compound & space group & system & theory & remark & ⁹¹Zr anisotropic hyperfine coupling constant b (A∥ = a + 2b) [MHz] \\
\hline
baddeleyite (ZrO$_2$) & - & $\mathrm{Al_{Zr}}$-$\mathrm{Ge_{Zr}}$, charge 0, spin 1/2, about C1 symmetry, nucleus: Zr with 7 O at 2.03 to 2.29 Å, 2.21 Å from the atom with the most spin & HSE06 & a lower, rearranged state exists; the isotropic part lacks core polarization & -0.94 \\
ordered Hf$_{0.5}$Zr$_{0.5}$O$_2$ & Pc & $\mathrm{W_{Hf}}$-$\mathrm{H_{i}}$, polar orthorhombic phase, Hf and Zr in alternate (001) planes, charge -2, spin 1/2, about C1 symmetry, nucleus: Zr with 7 O at 2.05 to 2.22 Å, 3.44 Å from the atom with the most spin & r2SCAN on HSE06 geometries & hardly checked against measurements for such a metal; the isotropic part lacks core polarization; in a test radical the isotropic part was over 25% off the all-electron value & -0.50 \\